Computed values

[G0W0@ωB97X-D3(BJ)//ωB97X-D3(BJ)] gaseous BMe2(hfac), name: (hexafluoroacetylacetonato)dimethylborane (remark: not checked against measurements): electron binding energy of occupied level 20, numbered downward from the highest with degenerate levels taken together = 21.0 eV, electron binding energy of occupied level 21, numbered downward from the highest with degenerate levels taken together = 21.8 eV, electron binding energy of occupied level 22, numbered downward from the highest with degenerate levels taken together = 21.9 eV, electron binding energy of occupied level 23, numbered downward from the highest with degenerate levels taken together = 22.7 eV, electron binding energy of occupied level 24, numbered downward from the highest with degenerate levels taken together = 23.1 eV, electron binding energy of occupied level 25, numbered downward from the highest with degenerate levels taken together = 24.4 eV